Simulation summary

r2SCAN meta-GGA gives LuNbS3O [#5] a volume of 20 Å³/atom.
DFT (PBEsol) gives SrCuAsF [#129] (+2.25% [100]/[001] shear strain) (remark: without LO-TO splitting) a top optical phonon of 289 cm-1.
r2SCAN meta-GGA gives K2Lu4TaNbO12 [Cm] a mean electronic relative permittivity of 3.859 and a long-wavelength refractive index (mean over directions) of 1.964.
DFT (PBEsol) gives Ir3In2Al [#123] ((001)-plane biaxial strain: +1.2%) a density of states within about 0.2 eV of the Fermi level of 0.322 states/eV per atom, an energy relative to the unstrained cell of 3.388 meV/atom and a mean in-plane stress, positive in tension of 2.969 GPa.
r2SCAN meta-GGA gives IrCu [P4/nmm] a bulk modulus of 237 GPa.
N12 gives Mg2NbPd3 [#123] an energy of formation of -0.5 eV/atom.
DFT (PBEsol) predicts that CaMgAl [#189] has a lowest optical phonon at the zone centre (negative if imaginary) of 120.3 cm⁻¹, a resistivity from phonons at 300 K (in the basal plane) of 39.37 μΩ cm, a resistivity from phonons at 300 K (along c) of 19.25 μΩ cm, an electron-phonon coupling constant λ of 0.366 and an electrons' mean free path at 300 K of 6.620 nm.
MEAM (force field) predicts that B1 aluminum nitride (uniaxial strain ε = -1.6% along [111]) has an energy relative to the unstrained cell of 4.280 meV/atom and a uniaxial stress, positive in tension of -10.07 GPa.
r2SCAN meta-GGA predicts that Hg5S2Se2Te [R3m] has a density of 7.679 g/cm³, a mean distance to the nearest neighbour of 2.627 Å, a lattice constant a of 4.351 Å, a lattice constant c of 53.52 Å and a mean distance from the Hg site to its 4 nearest neighbours of 2.672 Å.
rVV10 gives V3S2 [#139] (at a pressure of 1.5 GPa) a lowest optical phonon at the zone centre (negative if imaginary) of 84.62 cm⁻¹.
r²SCAN+rVV10 predicts that MoZn [#11] (remark: doubtful: it includes the strain energy of another functional's geometry) has an energy of formation of 0.1 eV/atom.
PET-OMAD-S (machine-learned potential) predicts that Cu2HgPbS4 [#121] (remark: without LO-TO splitting) has a top optical phonon of 286 cm-1.
SCAN gives ordered Sn0.25Ge0.25Si0.5O2 [#65] a mean electron mass of 0.32 m_e.
r2SCAN meta-GGA predicts that Sr2Ni3 [#164] has a volume of 25 Å³/atom.
PET-OMat-S (machine-learned potential) predicts that MgAgZn2 [#119] (remark: without LO-TO splitting) has a top optical phonon of 245 cm-1.
r2SCAN meta-GGA gives In3BN3P [P3m1] (remark: without LO-TO splitting) a top optical phonon of 919 cm-1.